Calculated properties

With PBEsol, we obtain for an atomic Br adsorbate on the (111)-oriented surface of Cu (Fm3̄m, cubic) (Br adsorption midway between close-packed steps (type B, triangular microfacet), 1-fold coordinated by terrace Cu, Br–Br spacing 7.6 Å in the step direction, unreconstructed vicinal (332) with 11.7 Å terraces) (remark: not checked against measurements; on a coarse k-mesh; may be a saddle) an energy above the most favorable binding site at the terrace center of 0.45 eV.
Calculations on an atomic C adsorbate on the (111)-oriented surface of Co (Fm3̄m, cubic) (unreconstructed stepped (332) surface, 11.3 Å wide terraces, close-packed B steps with triangular microfacets, C adsorbed in fcc hollows at the terrace center every 7.3 Å parallel to the step, each bound to 3 terrace Co) with PBEsol (remark: not checked against measurements; on a coarse k-mesh; may be a saddle) yield an energy above the most favorable binding site at the terrace center of 0.24 eV.